With AM05, we obtain for a neutral Ga vacancy in MnRh3Ga2 (space group P-3m1) (36-atom cell) a DOS within ~0.4 eV of EF of 0.499 states/eV per atom, a spin polarization near the Fermi level of 43.88 %, a M_tot per cell of 25.03 μ_B and a maximum site-projected spin moment of 3.607 μ_B.
With DFT-PBEsol, we obtain for Sc substituting for Zr (Sc_Zr) in ZrV2Ga4 (space group I4/mmm, tetragonal) (1/4 substitution) a DOS within ~0.4 eV of EF of 0.495 states/eV per atom.
Calculations on a neutral Pt-on-Zr antisite (Pt_Zr) in Zr2V3Pt (space group P63/mmc, hexagonal) (simulation box of 36 atoms) with hybrid DFT (HSE06) yield a DOS within ~0.4 eV of EF of 0.629 states/eV per atom.
With DFT (r2SCAN), we obtain for the neutral Sr self-interstitial (Sr_i) in SrPtAl2Si (space group I4mm, tetragonal) (simulation box of 25 atoms) a DOS within ~0.4 eV of EF of 0.308 states/eV per atom.
With DFT-PBEsol, we obtain for Hg substituting for Zn (HgZn) in Sc3Cu2Zn (space group P4/mmm, tetragonal) (1/4 substitution) a DOS within ~0.4 eV of EF of 0.845 states/eV per atom.
Calculations on Zn substituting for In (ZnIn) in HfTi2In (space group P4/mmm, tetragonal) (1/8 substitution) with DFT-PBEsol yield a DOS within ~0.4 eV of EF of 1.129 states/eV per atom.
Calculations on Ir substituting for As (IrAs) in Cu3AsS4 (space group P-43m, cubic) (1/4 substitution) with HISS yield a DOS within ~0.4 eV of EF of 0.015 states/eV per atom.
With OFR2, we obtain for a neutral Sr-on-Sn antisite (SrSn) (site 3 of 3) in SrNb6Sn6 (space group P6/mmm, hexagonal) (simulation box of 26 atoms) a DOS within ~0.4 eV of EF of 0.568 states/eV per atom.
Calculations on Ga substituting for Ge (GaGe) (next to 2 Ge and 6 Sc) in ScGe2 (space group Cmcm, orthorhombic) (1/36 substitution) with hybrid DFT (HSE06) yield a DOS within ~0.4 eV of EF of 0.332 states/eV per atom.
Calculations on HfIr3B4 (space group P63/m, hexagonal) with DFT-PBEsol yield a DOS within ~0.4 eV of EF of 0.264 states/eV per atom.
Calculations on CaAgGe2 (space group Pnma, orthorhombic) with rev-vdW-DF2 yield a DOS within ~0.4 eV of EF of 0.281 states/eV per atom.
Calculations on Ti substituting for Hf (TiHf) (10-fold site) in Hf3Te2 (space group I4/mmm, tetragonal) (doped with 6.67% titanium) with rVV10 yield a DOS within ~0.4 eV of EF of 0.690 states/eV per atom.
With MS-B86bl, we obtain for Fe6GaGe (space group Amm2, orthorhombic) a DOS within ~0.4 eV of EF of 0.602 states/eV per atom, a spin polarization near the Fermi level of -17.78 % and a maximum site-projected spin moment of 2.285 μ_B.
With r²SCAN+D3(BJ), we obtain for W2Mo5 (space group I4/mmm) a DOS within ~0.4 eV of EF of 0.538 states/eV per atom.
Calculations on BaAgVTe3 (space group P21/m, monoclinic) with DFT-PBEsol yield a DOS within ~0.4 eV of EF of 0.523 states/eV per atom, a spin polarization near the Fermi level of 87.16 %, a Voigt–Reuss–Hill shear modulus of 20.36 GPa, an isotropic Young's modulus in the Voigt–Reuss–Hill (VRH) scheme of 52.51 GPa, a maximum site-projected spin moment of 2.122 μ_B and a Poisson's ratio (Hill) of 0.289.
Calculations on Pt2CoPdNi12 (space group Fmm2, orthorhombic) with revTPSS yield a DOS within ~0.4 eV of EF of 1.449 states/eV per atom, a spin polarization near the Fermi level of -69.26 % and a maximum site-projected spin moment of 1.945 μ_B.
Calculations on Ni substituting for Ta (NiTa) in A15 Ta3Sn (1/24 substitution) with optPBE-vdW yield a DOS within ~0.4 eV of EF of 0.874 states/eV per atom.
Calculations on LaTiSi (space group P4/nmm, tetragonal) with DFT (r2SCAN) yield a DOS within ~0.4 eV of EF of 1.123 states/eV per atom.
Calculations on a neutral Ru-on-Ir antisite (14-fold site) in RuIr2NiAl4 (space group P4mm) (32-atom cell) with hybrid DFT (HSE06) yield a DOS within ~0.4 eV of EF of 0.171 states/eV per atom.
Calculations on a neutral Zn-on-Ga antisite (ZnGa) in Zr2ZnGa3 (space group R-3m, rhombohedral) (simulation box of 24 atoms) with BEEF-vdW yield a DOS within ~0.4 eV of EF of 0.527 states/eV per atom.
Calculations on Ga substituting for Ge (GaGe) in Mg3Sc3CuGe2 (space group P31m, trigonal) (1/6 substitution) with DFT-PBEsol yield a DOS within ~0.4 eV of EF of 0.436 states/eV per atom.
With r²SCAN-L, we obtain for CdI2-type ZrTe2 a DOS within ~0.4 eV of EF of 0.284 states/eV per atom.
With r²SCAN+SOC, we obtain for Si substituting for Ag (SiAg) in L1₂-ordered Pt3Ag (1/8 substitution) a DOS within ~0.4 eV of EF of 0.821 states/eV per atom.
With DFT (r2SCAN), we obtain for Zr2TiC3 (space group I4/mmm, tetragonal) a DOS within ~0.4 eV of EF of 0.136 states/eV per atom.